Calculated properties

bare (0001) β-Si3N4, surface Si atom (bonded to 3 N, and to F of the adsorbate; 0.2 Å below the adsorbate-free surface's top heavy atom; Si-N 1.72 to 1.75 Å, Si-adsorbate F 1.58 Å) beside reacted octafluorocyclobutane (split into C4F5 (on N and Si) and 3 × F (on Si)), coverage 0.67 per nm² by r2SCAN ΔSCF on r2SCAN+rVV10 geometries (remark: its lab check passed, but had no case like this; the surface is metastable, as it has a lower form; other products may be lower) → core-level Si 2p3/2 binding energy (from the vacuum level of the adsorbate-free surface, calibrated to one measured line) 107.95 eV, core-level Si 2p3/2 binding-energy shift (relative to the substrate's own line) 1.14 eV, initial-state part of the Si 2p3/2 shift (relative to the substrate's own line) 0.86 eV, final-state (screening) part of the Si 2p3/2 shift (relative to the substrate's own line) 0.28 eV